Compound & System & Functional & Remark & d$_{min}$(Mo–Mo) [Å] & Longest Mo-Mo bond distance [Å] & Surface–adsorbate Mo–Cl bond length [Å] \\
\hline
bare Mo(110) surface & surface Mo atom (bonded to 10 Mo, and to Cl of the adsorbate; level with the adsorbate-free surface's top heavy atom; one of 2 alike) beside reacted AlMe2Cl (split into C2H6Al (on Mo) and Cl (on Mo)), coverage 0.89 per nm² & r²SCAN+rVV10 & other products may be lower & 2.67 & 3.15 & 2.56 \\